Simulation summary

| crystal | space group | case | method | remark | result |
|---|---|---|---|---|---|
| wurtzite AlP | - | under 2 GPa | rSCAN | - | atomic volume 20 Å^3/atom |
| ordered TiS₁.₅Se₀.₅ | - | 2D form, uniaxial ε = +2% along the shortest lattice translation | GFN1-xTB (tight binding) | - | E_strained − E_unstrained 1.875 meV atom⁻¹; uniaxial stress (tension positive) 0.925 N/m |
| SiO2 | Cmcm | -0.5% biaxial strain in the (100) plane | r2SCAN | doubtful | mh* (harmonic average over directions) 2.048 m0 |
| Mg4Fe6O13 | Fmm2 | - | PBE+U | - | unit-cell parameter a 12.24 Å; b-axis lattice constant 12.25 Å; lattice parameter c 8.635 Å |
| CsAsF6 | R-3 | - | HSE06 | - | calculated VBM–CBM gap 7.9 eV |
| AuSn₈Sb | C222 | - | SevenNet-l3i5 (machine-learned potential) | - | atomic volume 28 Å^3/atom |
| HfZr2TiSe8 | Amm2 | - | PBEsol | - | D_calc 5.618 g/cm3; average nearest-neighbor distance ⟨dNN⟩ 2.549 Å; unit-cell parameter a 3.679 Å; b-axis lattice constant 10.51 Å; lattice parameter c 15.91 Å; mean distance d_avg of the 2 nearest atoms from the Se site 2.585 Å |
| marcasite-type RuSb₂ | - | - | r2SCAN | - | frequency of the lowest Γ-point optical mode (negative values denote imaginary frequencies) 93.45 cm⁻¹ |